Computed values

## Ag2CuSbSe4 (I-42m)
r2SCAN+rVV10 results
net moment: 0.00 μB/atom

## weberite-type NbO7Tb3
r²SCAN results
remark: 4f moments left out
net moment: 0.00 μB/atom

## Fe10Si2Zr (Immm)
r²SCAN results
net moment: 1.81 μB/atom

## Ba7O32PbW8 (I-4)
B3LYP results
net moment: 0.00 μB/atom

## Ag7MgZn4 (P-1)
r²SCAN results
net moment: 0.00 μB/atom

## GeNa2S3 (P21/c)
r2SCAN+rVV10 results
net moment: 0.00 μB/atom

## Co2Ge2Np (I4/mmm)
r²SCAN results
net moment: 0.00 μB/atom

## ordered Sr0.25Ca0.75NiS2O8 (C2)
r2SCAN+U results
net moment: 0.00 μB/atom

## ordered MgSc0.125Al1.875GeN4 (I-4)
r2SCANh results
net moment: 0.00 μB/atom

## O40Sc15Sr16Y (Cm)
r²SCAN results
net moment: 0.00 μB/atom

## wurtz-kesterite Li2Se4SnZn
r2SCAN+rVV10 results
net moment: 0.00 μB/atom

## ordered ZnTe0.125Se0.875 (F-43m)
r2SCAN+rVV10 results
net moment: 0.00 μB/atom

## Ge6Tb4Zn5 (Cmc21)
r²SCAN results
remark: 4f moments left out
net moment: 0.00 μB/atom

## Cd16Mg8OS8Se15 (P1)
HSEsol results
net moment: 0.00 μB/atom

## TlCa8Cr7F40 (P-1)
r2SCAN+U results
remark: the magnetic order is undecided
net moment: 0.05 μB/atom

## Al10Ge2O19 (P1)
r²SCAN results
net moment: 0.00 μB/atom

## Ti3TaN (Pm-3m)
r²SCAN results
net moment: 0.00 μB/atom

## Cr2Ir (Fd-3m)
r²SCAN results
net moment: 0.00 μB/atom

## AuSe2Sn3 (P4/nmm)
r²SCAN results
net moment: 0.00 μB/atom

## ScMg2Ni (I4/mmm)
r²SCAN results
net moment: 0.00 μB/atom

## Sr2ZnGe2O7 (P-421m)
r2SCAN+rVV10 results
net moment: 0.00 μB/atom

## Sn2ThW (Pnma)
r2SCAN+rVV10 results
net moment: 0.00 μB/atom

## GaPtSc (Pnma)
r²SCAN results
net moment: 0.00 μB/atom

## calcite lutetium borate
HSE results
net moment: 0.00 μB/atom

## AlGeSe (R-3m)
r2SCAN+rVV10 results
net moment: 0.00 μB/atom

## Na3SbTe3 (P213)
r2SCANh results
net moment: 0.00 μB/atom

## YIn2 (I41/amd)
r²SCAN results
net moment: 0.00 μB/atom

## GeInNi2 (Pbcm)
r²SCAN results
net moment: 0.00 μB/atom

## Mg15Si (P-6m2)
r²SCAN results
net moment: 0.00 μB/atom

## Cr5Si (P-3m1)
r²SCAN results
net moment: 0.34 μB/atom

## O13Ti8 (P-1)
r²SCAN results
net moment: 0.00 μB/atom

## yttrium orthoaluminate (Pnma)
r²SCAN results
net moment: 0.00 μB/atom